Simulation summary

* cubic Rb3AuO(110)/cubic SrTiO3(110) heterointerface: r2SCAN+rVV10 with HSE06 band edges valence-band offset (Rb3AuO minus SrTiO3) 2.64 eV, conduction-band offset (Rb3AuO minus SrTiO3) 0.277 eV
* R-3m Ba3V2O8(01-12) on Cmc21 Bi2SiO5(100): r2SCAN+rVV10 with HSE06 band edges valence-band offset (Ba3V2O8 minus Bi2SiO5) -0.163 eV, conduction-band offset (Ba3V2O8 minus Bi2SiO5) 1.44 eV
* Fm-3m Li2S(111) on F-43m AlP(111)A, fit 2: r2SCAN+rVV10 with HSE06 band edges valence-band offset (Li2S minus AlP) -1.38 eV, conduction-band offset (Li2S minus AlP) 0.679 eV
* tetragonal AlInAs2(001) [zincblende (100)]/monoclinic Li3TaO4(001) heterointerface: r2SCAN+rVV10 with HSE06 band edges valence-band offset (AlInAs2 minus Li3TaO4) 3.17 eV, conduction-band offset (AlInAs2 minus Li3TaO4) -1.59 eV
* orthorhombic K2PtS2(001)/monoclinic TaON(100) heterointerface: r2SCAN+rVV10 with HSE06 band edges valence-band offset (K2PtS2 minus TaON) 2.14 eV, conduction-band offset (K2PtS2 minus TaON) 1.46 eV
* trigonal Te(10-10)/tetragonal SrHCl(001) heterointerface: r2SCAN+rVV10 with HSE06 band edges valence-band offset (Te minus SrHCl) 2.19 eV, conduction-band offset (Te minus SrHCl) -2.44 eV
* cubic SiGe(110)/cubic RuS2(100) heterointerface: r2SCAN+rVV10 with HSE06 band edges valence-band offset (SiGe minus RuS2) 1.44 eV, conduction-band offset (SiGe minus RuS2) 0.698 eV
* P42/mnm TiO2(100) on P-4m2 Si3Ge(210) [diamond structure (310)]: r2SCAN+rVV10 with HSE06 band edges valence-band offset (TiO2 minus Si3Ge) -2.68 eV, conduction-band offset (TiO2 minus Si3Ge) -0.135 eV
* orthorhombic ScAlN2(100) [wurtzite (11-20)]/tetragonal InGaSb2(100) [zincblende (110)] heterointerface: r2SCAN+rVV10 with HSE06 band edges valence-band offset (ScAlN2 minus InGaSb2) -2.44 eV, conduction-band offset (ScAlN2 minus InGaSb2) 1.66 eV
* Fm-3m BaF2(111) on R-3m RbLaS2(0001): r2SCAN+rVV10 with HSE06 band edges valence-band offset (BaF2 minus RbLaS2) -5.32 eV, conduction-band offset (BaF2 minus RbLaS2) 0.0875 eV
* cubic La2Hf2O7(110)/perovskite YScO3(100) heterointerface: r2SCAN+rVV10 with HSE06 band edges valence-band offset (La2Hf2O7 minus YScO3) 0.257 eV, conduction-band offset (La2Hf2O7 minus YScO3) -0.142 eV
* scheelite-type HfGeO4(001)/cubic OsSi(100) heterointerface: r2SCAN+rVV10 with HSE06 band edges valence-band offset (HfGeO4 minus OsSi) -4.50 eV, conduction-band offset (HfGeO4 minus OsSi) 0.951 eV
* cubic BaS(100)/tetragonal SnO2(100) heterointerface: r2SCAN+rVV10 with HSE06 band edges valence-band offset (BaS minus SnO2) 2.38 eV, conduction-band offset (BaS minus SnO2) 2.59 eV
* Pbcn Rh2O3(010) on R-3c LaAlO3(10-14), fit 2: r2SCAN+rVV10 with HSE06 band edges valence-band offset (Rh2O3 minus LaAlO3) 1.67 eV, conduction-band offset (Rh2O3 minus LaAlO3) -1.01 eV
* cubic Rb2O(100)/trigonal SnSe2(0001) heterointerface: r2SCAN+rVV10 with HSE06 band edges valence-band offset (Rb2O minus SnSe2) 0.397 eV, conduction-band offset (Rb2O minus SnSe2) 1.88 eV
* orthorhombic CsCuO(100)/rhombohedral CsGeI3(11-20) heterointerface: r2SCAN+rVV10 with HSE06 band edges valence-band offset (CsCuO minus CsGeI3) 0.475 eV, conduction-band offset (CsCuO minus CsGeI3) 1.59 eV